{"compound": "TiSn2S3Se3", "space_group": "P3m1, #156", "method": "PBE+D3(BJ)", "formation energy [eV/atom]": -0.69}
{"compound": "ordered Hf0.25Zr0.25Ti0.5Si2", "space_group": "C222, #21", "method": "LAK", "remark": "doubtful: it includes the strain energy of another functional's geometry", "formation energy [eV/atom]": -0.35}
{"compound": "Ir2MoTa", "space_group": "P4/mmm, #123", "method": "optB88-vdW", "formation energy [eV/atom]": -0.46}
{"compound": "ordered Cd0.5Zn0.5Sn2O5", "space_group": "Amm2, #38", "method": "LAK", "remark": "doubtful: it includes the strain energy of another functional's geometry", "formation energy [eV/atom]": -1.81}
{"compound": "InScO3", "space_group": "Cm, #8", "method": "DFT-PBE", "formation energy [eV/atom]": -2.48}
{"compound": "CuNi", "space_group": "Pm-3m, #221", "method": "SevenNet-0 (machine-learned potential)", "formation energy [eV/atom]": 0.05}
{"compound": "TaNbN2", "space_group": "Pmm2", "method": "DFT-PBEsol", "formation energy [eV/atom]": -1.37}
{"compound": "TaReS4", "space_group": "P-6m2", "method": "DFT (r2SCAN)", "remark": "doubtful: it includes the strain energy of another functional's geometry", "formation energy [eV/atom]": -0.78}
{"compound": "Mg2AsCl", "space_group": "P3m1, #156", "method": "DFT-PBEsol", "formation energy [eV/atom]": -1.02}
{"compound": "MgPbI4", "space_group": "R-3m, #166", "method": "DFT-PBE", "remark": "doubtful: it includes the strain energy of another functional's geometry", "formation energy [eV/atom]": -1.00}
{"compound": "Cd2ZnTe3", "space_group": "Cm", "method": "DFT-PBE", "formation energy [eV/atom]": -0.45}
{"compound": "Al4Ga3YN8", "space_group": "Pm, #6", "method": "DFT-PBE", "remark": "doubtful: it includes the strain energy of another functional's geometry", "formation energy [eV/atom]": -1.10}
{"compound": "CdHgZnSe3", "space_group": "Imm2", "method": "PET-OMat-S (machine-learned potential)", "formation energy [eV/atom]": -0.49}
{"compound": "FePtNi6", "space_group": "P4/mmm", "method": "optB88-vdW", "formation energy [eV/atom]": -0.06}
{"compound": "Pb2TiSnO6", "space_group": "Pmm2", "method": "DFT (r2SCAN)", "formation energy [eV/atom]": -2.05}
{"compound": "Ge2Fe2O5", "space_group": "P-3m1, #164", "method": "rev-vdW-DF2", "formation energy [eV/atom]": -1.01}
{"compound": "InNi6Si6", "space_group": "P6/mmm, #191", "method": "DFT-PBE", "formation energy [eV/atom]": -0.26}
{"compound": "NiCuAl2", "space_group": "P4/mmm", "method": "DFT (r2SCAN)", "remark": "doubtful: it includes the strain energy of another functional's geometry", "formation energy [eV/atom]": -0.48}
{"compound": "Zn5BeS5Te", "space_group": "P3m1, #156", "method": "DFT-PBE", "formation energy [eV/atom]": -0.73}
{"compound": "ordered Sn0.25Si0.25Ge0.5", "space_group": "P3m1, #156", "method": "optB88-vdW", "remark": "doubtful: it includes the strain energy of another functional's geometry", "formation energy [eV/atom]": 0.09}
{"compound": "In2GaSb3", "space_group": "P3m1", "method": "PBE+D3(BJ)", "formation energy [eV/atom]": -0.07}
{"compound": "Pb2SnCGe2", "space_group": "I-4m2, #119", "method": "DFT (r2SCAN)", "formation energy [eV/atom]": 0.66}
{"compound": "PbCdSTe", "space_group": "P3m1, #156", "method": "DFT-PBE", "remark": "doubtful: it includes the strain energy of another functional's geometry", "formation energy [eV/atom]": -0.35}
{"compound": "ZrTiMo2Si4", "space_group": "Pmm2", "method": "AM05", "remark": "doubtful: it includes the strain energy of another functional's geometry", "formation energy [eV/atom]": -0.41}